Formula, System, Method, Remark, Result
alpha-quartz silicon dioxide, "Cu incorporated on the Si sublattice, charge +1, spin 2, about C2 symmetry, nucleus: O with 1 Si at 1.69 Å and 1 Cu at 1.98 Å, 1.98 Å from the atom with the most spin, mean of 2 alike", r²SCAN on HSE06 geometries, "a lower, rearranged state exists; in a test radical the isotropic part was over 25% off the all-electron value", isotropic ¹⁷O hyperfine coupling a -27.9 MHz; axial ¹⁷O hyperfine coupling b (A∥ = a + 2b) -27.3 MHz
ferroelectric orthorhombic hafnium dioxide, "vacancy on the O sublattice, charge +1, spin 1/2, on the O site with 3 Hf at a mean 2.10 Å, about C1 symmetry, nucleus: O with 3 Hf at 2.01 to 2.19 Å, 3.73 Å from the atom with the most spin", PBEsol on HSE06 geometries, the electron may be partly the host's own, isotropic ¹⁷O hyperfine coupling a -6.91 MHz; axial ¹⁷O hyperfine coupling b (A∥ = a + 2b) -1.95 MHz; quadrupole coupling eQVzz/h of ¹⁷O 1.62 MHz; net spin on the atom (in its Voronoi cell) 0.036 electrons